Calculated properties

According to r2SCAN+rVV10, Mo-site-doped 2H-MoS2 (P63/mmc) with an atomic ratio W/(Mo + W) of 4.17% (7.7×10²⁰ cm⁻³) (bulk layered crystal, periodic array of neutral dopants, at the undoped r2SCAN+rVV10 lattice, site symmetry -6m2) (remark: not checked against measurements) has a mean nearest-neighbour distance of tungsten of 2.403 angstrom, a displacement Δr of W relative to the host lattice site of 0.00 angstrom and an average distance from the original host atom to its nearest neighbors before substitution of 2.405 angstrom.